Calculated properties

non-crystalline HfO2 carrying 6.7 OH per nm² of surface, C atom (bonded to 3 F and C) of intact adsorbed CF3COOH, surface coverage 0.84 nm⁻² | PBEsol ΔSCF on r2SCAN+rVV10 geometries (remark: not checked against measurements; one small patch, and a learned potential made the glass; at best metastable, as a reacted form is lower; a bond of the surface opens) | C 1s XPS chemical shift referenced to the C atom bonded to C and 3 F in the free CF3COOH molecule -2.49 eV
bare, unpassivated amorphous InGaZnO4, C atom (bonded to 3 H and C; C-C 1.52 Å) of intact adsorbed SiH3(NiPr2), surface coverage 0.86 nm⁻² | r2SCAN ΔSCF on r2SCAN+rVV10 geometries (remark: not checked against measurements; one small patch, and a learned potential made the glass; partly dissociated, with a bond stretched by over 18%; at best metastable, as a reacted form is lower; a bond of the surface opens) | C 1s XPS chemical shift referenced to the C atom bonded to C and 3 H in the free SiH3(NiPr2) molecule 0.85 eV | initial-state C 1s binding energy shift with respect to C bound to 3 H and another C in gaseous SiH3(NiPr2) 1.96 eV | ΔBE_final-state(C 1s) vs. C bonded to 3 H and C in SiH3(NiPr2)(g) -1.11 eV
bare Mo(110), C atom (bonded to 2 H, C and I) of intact adsorbed EtI, coverage 0.89 per nm² | r2SCAN ΔSCF on r2SCAN+rVV10 geometries (remark: not checked against measurements; at best metastable, as a reacted form is lower) | core-level C 1s binding-energy shift (relative to C bonded to 2 H, C and I in gaseous EtI, after adding the adsorbate-free surface's work function) -3.26 eV | initial-state part of the C 1s shift (relative to C bonded to 2 H, C and I in gaseous EtI, after adding the adsorbate-free surface's work function) 0.45 eV | final-state (screening) part of the C 1s shift (relative to C bonded to 2 H, C and I in gaseous EtI, after adding the adsorbate-free surface's work function) -3.71 eV
dried a-SiO2 slab with a free OH coverage of 1.4 nm⁻² and strained Si exposed at the surface, C atom (bonded to 2 H and 2 C; C-C 1.52 Å) of intact adsorbed BuPO3H2, surface coverage 0.69 nm⁻² | HSE06 ΔSCF on r2SCAN+rVV10 geometries (remark: not checked against measurements; one small patch, and a learned potential made the glass; the surface is metastable, as it has a lower form; at best metastable, as a reacted form is lower) | core-level C 1s binding-energy shift (relative to C bonded to 2 H and 2 C in gaseous BuPO3H2, 1.52 and 1.52 Å from its heavy neighbours) 0.47 eV
Ru(0001), with a full layer of H in fcc hollows, C atom (in C4HF6; bonded to H and 2 C, and to Ru of the surface) of reacted hexafluorobutadiene (turned into C4HF6 (with H from the slab, on Ru)), coverage 0.99 per nm² | PBEsol ΔSCF on r2SCAN+rVV10 geometries (remark: not checked against measurements; other products may be lower) | core-level C 1s binding-energy shift (relative to C bonded to 2 C and F in gaseous C4F6, after adding the adsorbate-free surface's work function) -4.80 eV
(111) surface of iridium with 25% of its fcc hollows occupied by oxygen in a 2×2 superstructure, C atom (bonded to H and 2 C, and to Ir of the surface; C-C 1.49 to 1.54 Å, C-surface Ir 2.10 Å) of intact adsorbed pyrrole, surface coverage 0.98 nm⁻² | r2SCAN ΔSCF on r2SCAN+rVV10 geometries (remark: not checked against measurements; a bond of the surface opens) | core-level C 1s binding-energy shift (relative to C bonded to H and 2 C in gaseous pyrrole, after adding the adsorbate-free surface's work function) -0.56 eV | initial-state part of the C 1s shift (relative to C bonded to H and 2 C in gaseous pyrrole, after adding the adsorbate-free surface's work function) 2.46 eV | final-state (screening) part of the C 1s shift (relative to C bonded to H and 2 C in gaseous pyrrole, after adding the adsorbate-free surface's work function) -3.02 eV
(2×1)-reconstructed Si(100) surface with each dimer atom capped by one H, C atom (bonded to 2 H, and to 2 Si of the surface) of intact adsorbed CH2, surface coverage 0.85 nm⁻² | r2SCAN ΔSCF on r2SCAN+rVV10 geometries (remark: not checked against measurements; at best metastable, as a reacted form is lower; a bond of the surface opens) | shift in C 1s core ionisation energy relative to carbon attached to 4 H in CH4 gas -3.37 eV | initial-state contribution to the C 1s core-level shift relative to C bonded to 4 H in gas-phase CH4 0.44 eV | C 1s final-state shift (screening part only) vs. C bonded to 4 H in CH4(g) -3.81 eV
non-crystalline Al2O3 carrying 7.2 OH per nm² of surface, C atom (bonded to 3 H and N; one of 2 alike) of intact adsorbed 1,3-dimethylimidazol-2-ylidene, surface coverage 0.90 nm⁻² | PBEsol ΔSCF on r2SCAN+rVV10 geometries (remark: not checked against measurements; one small patch, and a learned potential made the glass; the surface is metastable, as it has a lower form) | core-level C 1s binding-energy shift (relative to C bonded to 3 H and N in gaseous IMe) -0.10 eV
β-Si3N4(0001) termination carrying 6.0 NH2 + 6.0 NH per nm², C atom (bonded to 3 H and C; one of 2 alike) of intact adsorbed AlMe2(OiPr), surface coverage 0.67 nm⁻² | PBEsol ΔSCF on r2SCAN+rVV10 geometries (remark: not checked against measurements) | C 1s CLS (zero at C attached to 3 H and C in gas-phase Me2AlOiPr) -1.86 eV
pristine CoSi2(111) terminated by a complete Si–Co–Si triple layer, C atom (bonded to 2 H, C and S) of intact adsorbed BuSH, surface coverage 0.91 nm⁻² | RPBE ΔSCF on r2SCAN+rVV10 geometries (remark: not checked against measurements) | core-level C 1s binding-energy shift (relative to C bonded to 2 H, C and S in gaseous BuSH, after adding the adsorbate-free surface's work function) -1.42 eV
TiN(111) covered by 2/3 ML O + 1/3 ML OH, both on the N sites that continue the bulk lattice, C atom (bonded to 3 H and Al; one of 2 alike) of intact adsorbed AlMe2Cl, surface coverage 1.08 nm⁻² | RPBE ΔSCF on r2SCAN+rVV10 geometries (remark: not checked against measurements; an idealized termination; the hole is probably overscreened in this small cell) | C 1s binding energy shift relative to C bonded to 3 H and Al in gas-phase AlMe2Cl, with the work function of the adsorbate-free surface added -2.71 eV
bare (111)-oriented copper surface, C atom (in C3H9Si; bonded to 3 H and Si; one of 3 alike) of the adsorbed product of the step SiMe3(NMe2) → SiMe3* + NMe2*, surface coverage 1.14 nm⁻² | r2SCAN ΔSCF on r2SCAN+rVV10 geometries (remark: not checked against measurements; the product may have lower forms) | C 1s core-electron binding energy shift (ΔCEBE) from C with 3 H and one Si as bonded neighbours in an isolated DMATMS molecule, adsorbate-free work function added -1.18 eV | C 1s core-level shift in the initial-state approximation, referenced to C bonded to 3 H and Si in gaseous Me3SiNMe2 and vacuum-aligned by adding the adsorbate-free surface's work function 1.05 eV | C 1s final-state shift relative to C bonded to 3 H and Si in gas-phase DMATMS (vacuum-referenced by adding the adsorbate-free surface's work function) -2.23 eV
hydroxylated w-ZnO(0001) with a bridging OH coverage of 5.6 nm⁻², C atom (in C2H5O; bonded to 2 H, O and C) of reacted EtOH (split into C2H5O (on Zn) and H (on O)), surface coverage 0.92 nm⁻² | HSE06 ΔSCF on r2SCAN+rVV10 geometries (remark: not checked against measurements; the slab has an unscreened polarization field; other products may be lower) | core-level C 1s binding-energy shift (relative to C bonded to 2 H, O and C in gaseous EtOH) -2.89 eV
bare GaN(10-10), C atom (bonded to H and 2 C; one of 5 alike) of intact adsorbed aniline, coverage 1.01 per nm² | PBEsol ΔSCF on r2SCAN+rVV10 geometries (remark: not checked against measurements) | core-level C 1s binding-energy shift (relative to C bonded to H and 2 C in gaseous aniline, 1.39 and 1.40 Å from its heavy neighbours) 0.27 eV
4H-SiC (P63mc), H–C defect pair (H_i–C_Si), 4H polytype, charge -1, on the Si site with 4 C at 1.88 to 1.89 Å, atom: C with 1 H at 1.11 Å and 3 C at 1.62 to 1.63 Å, part of the defect | PBEsol ΔSCF on r2SCAN geometries (remark: such values missed their lab check; it made C-H's shift too negative) | C 1s core-level binding energy shift relative to the average over C sites in the perfect crystal 1.08 eV
clean (110) surface of RuAl, C atom (bonded to 2 F and C, and to Ru of the surface; one of 2 alike) of intact adsorbed hexafluorobutadiene, surface coverage 1.00 nm⁻² | PBEsol ΔSCF on r2SCAN+rVV10 geometries (remark: not checked against measurements; at best metastable, as a reacted form is lower) | vacuum-referenced C 1s binding-energy shift (work function of the adsorbate-free surface added) vs. gas-phase C4F6 (C bonded to 2 F and C) -3.45 eV
bare MgO(100), C atom (bonded to 3 H and C; one of 4 alike) of intact adsorbed SiH3(NiPr2), coverage 0.71 per nm² | HSE06 ΔSCF on r2SCAN+rVV10 geometries (remark: not checked against measurements) | C 1s XPS chemical shift referenced to the C atom bonded to C and 3 H in the free SiH3(NiPr2) molecule -1.18 eV